r2SCAN+rVV10 run on LiBeB5As (space group C2/m) finished: atomic volume = 9 A^3/atom
DFT-PBEsol run on Sn2V2TaC2 (space group P-3m1, No. 164) finished: atomic volume = 14 A^3/atom
DFT (r2SCAN) run on Ga3F8 (space group C2/m, No. 12) finished: magnetization M = 0.0 μB per atom
DFT (r2SCAN) run on Mg2Zn22S23 (space group Pm), (101) surface finished: γ_surf = 0.7 J/m2
r2SCAN+U+rVV10 run on NaFeCO6Se (space group R3, No. 146) finished: magnetization M = 0.0 μB per atom
the study of a defect (r2SCAN, against HSE06's band edges) run on Li3Ag2AuGa6O12 (space group P-31m), Zn on Ga's site finished: ΔE_f of the defect at midgap under optimal growth conditions for its formation = -0.08 eV
hybrid DFT (HSE06) run on Ta2Te2O11 (space group P-1, No. 2) finished: calculated E_gap = 2.3 eV
r2SCAN+U run on CuCr2O4 (space group I41/amd) finished: ρ = 5.39 g/cc, signed distance to the hull of all other phases (positive above) = 5 meV atom⁻¹ [measured: density 5.4 g/cm³ (tetragonal, 298 K)]
DFT (r2SCAN) run on SmNiSi2 (space group Cmcm) finished: Wulff shape elongation = 1.12, flatness of the equilibrium crystal habit = 1, ⟨γ⟩_Wulff = 1.50 J/m2, E_f of a 5 nm nanoparticle = -0.674 eV/atom, sphericity of the equilibrium crystal shape = 0.95
r2SCAN+rVV10 run on Ni3Ga5GeSe12 (space group Cm) (remark: the magnetic order is undecided) finished: max. atomic moment = 1.30 Bohr magnetons, magnetic polarization J = 0.02 T, energetic preference for ferromagnetism over the lowest-lying alternative ordering = -51 meV per magnetic atom
r2SCAN+rVV10 run on TcAg12As3Se16 (space group Cm, No. 8) (remark: the magnetic order is undecided) finished: max. atomic moment = 1.11 Bohr magnetons, magnetic polarization J = 0.03 T, energetic preference for ferromagnetism over the lowest-lying alternative ordering = -5 meV per magnetic atom
DFT (r2SCAN) run on CuPaO3 (space group C2/m) finished: ⟨γ⟩_Wulff = 0.58 J/m2, largest {hkl} Wulff area fraction = 44 %, flatness of the equilibrium crystal habit = 1.57, Wulff shape elongation = 1.1, sphericity of the equilibrium crystal shape = 0.88, E_f of a 5 nm nanoparticle = -2.630 eV/atom
DFT (r2SCAN) run on Pt2NiTa (space group I4/mmm, No. 139), (001) surface, non-spin-polarized finished: WF = 4.6 eV
r2SCAN+rVV10 run on Ta3Se7 (space group P-3, No. 147) finished: formation energy from the elements = -0.8 eV/atom
DFT (r2SCAN) run on Zr2HfMgN4 (space group P42/mmc, No. 131) finished: G = 181 GPa, E-modulus = 437 GPa
DFT (r2SCAN) run on CeSi (space group Cmcm, No. 63), (010) surface (remark: on (010), next to Ce) finished: r2SCAN energy of H2 fragments coadsorbed on neighboring sites = -1.00 eV